Computed values

At the SevenNet-l3i5 (machine-learned potential) level, τ-MnAl [P4/mmm] (-2.4% biaxial strain in the (110) plane) shows a V/N of 12.9 Å³/atom.
At the PBEsol+DMFT level, Co2MnIn [Fm-3m] shows a maximum long-time d-shell magnetic moment in the paramagnetic phase of 3.586 μ_B and a maximum instantaneous local moment of a d shell of 3.740 μ_B.